crystal & case & theory & remark & shortest C_ads–Ga_surf bond distance [Å] & shortest C_ads–As_surf bond distance [Å] & largest Δr(C–F) upon adsorption [Å] \\
\hline
CF$_{2}$ adsorbed on As-S dimer-terminated GaAs(100)-(2×2) & molecular adsorption, coverage 0.78 nm⁻² & r2SCAN+rVV10 & at best metastable, as a reacted form is lower in r2SCAN+rVV10; a bond of the surface opens & 2.04 & 2.03 & 0.092 \\